B20 RuGe; r2SCAN; electron mass in the lightest direction: 2.00 mₑ; electron mass in the heaviest direction: 2.00 mₑ; electrons' distance to the next band at their edge: 0.48 eV; electrons' least distance to the next band, among the states near their edge: 0.00 eV; distance from the electrons' edge to the other spin's: 0.00 eV; hole mass in the lightest direction: 1.97 mₑ
Nb$_{7}$B$_{4}$C$_{4}$ [#71]; r2SCAN; phonon-limited resistivity at 300 K along the best direction in r2SCAN: 20.82 μΩ cm
VCoAs [Pnma]; PBEsol; shear modulus: 103 GPa; Young's modulus: 266 GPa
intermetallic TiW$_{3}$ [#71]; r2SCAN; net moment: 0.00 μB per atom